DFT results

According to strained cells' stresses (r2SCAN), AlGaAuAgTe4 [I-4] (temperature: 600, bands: hse06, carriers: holes, doping: 19) has a longitudinal modulus, as AMSET was given it of 76 GPa.
At the strained cells' stresses (r2SCAN+rVV10) level, CuSbTe2 [Pnma] (temperature: 600, bands: hse06, carriers: holes, doping: 19) shows a longitudinal modulus, as AMSET was given it of 70 GPa.
At the strained cells' stresses (r2SCAN+rVV10) level, Te5S [C2] (temperature: 300, bands: hse06, carriers: electrons, doping: 19) shows a longitudinal modulus, as AMSET was given it of 42 GPa.
According to strained cells' stresses (r2SCAN), AlGa18InN20 [Pmm2] (temperature: 300, bands: hse06, carriers: holes, doping: 19) has a longitudinal modulus, as AMSET was given it of 339 GPa.
According to strained cells' stresses (r2SCAN), PaCoGe [F-43m] (temperature: 900, bands: hse06, carriers: holes, doping: 19) has a longitudinal modulus, as AMSET was given it of 229 GPa.
According to r2SCAN, AlGa3O6 [Cm] (temperature: 300, carriers: electrons, doping: 19) has a longitudinal modulus, as AMSET was given it of 303 GPa.
According to strained cells' stresses (r2SCAN+rVV10), sulvanite-type VCu3Te4 [P-43m] (temperature: 300, carriers: electrons, doping: 19) has a longitudinal modulus, as AMSET was given it of 67 GPa.
According to strained cells' stresses (r2SCAN), stannite ZnCu2SiTe4 [I-42m] (temperature: 600, bands: hse06, carriers: electrons, doping: 19) has a longitudinal modulus, as AMSET was given it of 94 GPa.